Within SevenNet-0 (machine-learned potential), lithium iridium phosphide (LiIr6P4) [P-6m2] (remark: without LO-TO splitting) is found to have an ω_max(Γ) of 358 cm⁻¹.
Within DFT (PBE), a sheet of TiHf2S4Se2 is found to have an ionisation energy of 5.77 eV.
Within rev-vdW-DF2, orthorhombic platinum silicide (at 12 GPa) is found to have a computed band gap of 0.00 eV. In the lab, PtSi (B31, Pnma) at ambient pressure shows a band gap of 0 eV (a metal, no gap).
Within PBE+D3(BJ), W4S3Se5 [P3m1] (-2% biaxial strain in the (0001) plane) is found to have an ε_⊥ (normal to the (0001) plane) of 0.731 %.
Within DFT (PBE), B1 scandium arsenide is found to have a N(E) within ~0.2 eV of E_F of 0.136 states/eV per atom.
the Ti-Ta compound Ti2Ta [P3m1] was studied in optB88-vdW, where its enthalpy of formation equals 0.07 eV atom⁻¹.
magnesium zinc oxide (MgZnO2) [P-6m2] (-0.5% biaxial strain in the (10-10) plane) was studied in DFT (PBEsol), where its frequency of the lowest Γ-point optical mode (negative values denote imaginary frequencies) equals 197.3 cm⁻¹, its average high-frequency dielectric constant equals 3.908 and its direction-averaged n(0) equals 1.977.
GeSi2 [C2/m] (+3% biaxial strain in the (001) plane) was studied in hybrid DFT (HSE06), where its computed lowest direct band-gap energy E_dir equals 1.498 eV.